## ZrNbIr2 [Pm], on the lattice of ZrNbNi2
LDA results
mean density of states in a window of roughly ±0.2 eV centred on EF: 0.585 states/eV per atom
average Fermi velocity: 4.474 10⁵ m/s

## Hf2Nb2CN3 [I4/mmm], at a pressure of 10 GPa
LDA results
mean density of states in a window of roughly ±0.2 eV centred on EF: 0.353 states/eV per atom

## platinum nickel silicide PtNi3Si4 [Pm]
revTPSS results
mean density of states in a window of roughly ±0.2 eV centred on EF: 0.277 states/eV per atom

## Zr-Ti compound ZrTi5 [P-6m2]
LDA results
mean density of states in a window of roughly ±0.2 eV centred on EF: 1.046 states/eV per atom

## PdNi3GeSi3 [Pm], -1% uniaxial strain along [010]
PBE results
mean density of states in a window of roughly ±0.2 eV centred on EF: 0.337 states/eV per atom
strain energy: 0.242 meV atom⁻¹
σ (uniaxial, tension positive): -0.643 GPa

## Sr2CuO3 [Immm], +0.75% uniaxial strain along [010]
PBE results
mean density of states in a window of roughly ±0.2 eV centred on EF: 0.121 states/eV per atom
strain energy: 0.325 meV atom⁻¹

## Sn2CGe [R3m], uniaxial strain ε = -1% along [1-100]
r2SCAN results
mean density of states in a window of roughly ±0.2 eV centred on EF: 0.166 states/eV per atom
average Fermi velocity: 4.486 10⁵ m/s

## Sr2Pd2Zn [C2/c]
rev-vdW-DF2 results
mean density of states in a window of roughly ±0.2 eV centred on EF: 0.432 states/eV per atom